Calculated properties

Calculations on an N atom (in C6H19N2Si, which has no bond to the surface; bonded to H, 2 C and Si; donating an H bond to O) of reacted SiMe2(NMe2)2 (turned into C6H19N2Si (with H from the slab, with no bond to the surface)) on fully oxygen-covered TiN(111), with the O adatoms extending the N sublattice and a third of them carrying H (surface coverage 1.08 nm⁻²) with r2SCAN ΔSCF on r2SCAN+rVV10 geometries (remark: its lab check passed, but had no case like this; an idealized termination; other products may be lower) yield an initial-state part of the N 1s shift (relative to the substrate's own line) of 2.62 eV.
With r2SCAN ΔSCF, we obtain for the point defect N_Si in beta-trisilicon tetranitride (P6_3/m) (charge -1, atom: N with 2 N at 1.34 to 1.37 Å, part of the defect) (remark: such values missed their lab check) an initial-state part of the N 1s shift (relative to the mean over N's sites in the perfect crystal) of 3.71 eV.
Calculations on an N atom (in C6H16NSi; bonded to 2 C and Si) of reacted SiH3(NiPr2) (split into C6H16NSi (on O) and H (on Mo)) on Mo(110)-(2×1) with 0.5 ML of O in threefold hollow sites (surface coverage 0.89 nm⁻²) with r2SCAN ΔSCF on r2SCAN+rVV10 geometries (remark: not checked against measurements; other products may be lower) yield an initial-state part of the N 1s shift (relative to N bonded to 2 C and Si in gaseous SiH3(NiPr2), after adding the adsorbate-free surface's work function) of 1.31 eV.